B2GaIn3P6 [P3m1] was studied in PET-OMat-S+D3(BJ) (machine-learned potential), where its formation energy equals 0.04 eV/atom. Sb2Se3 [R-3c] was studied in r²SCAN, where its formation energy equals -0.18 eV/atom. Experiment gives Sb2Se3 (Pnma) a formation enthalpy of -127.7 kJ/mol (298 K). Ge4Sn [R3m] was studied in HSE, where its formation energy equals 0.05 eV/atom. Within SevenNet-l3i5 (machine-learned potential), FPrS [P4/nmm] is found to have a formation energy of -3.03 eV/atom.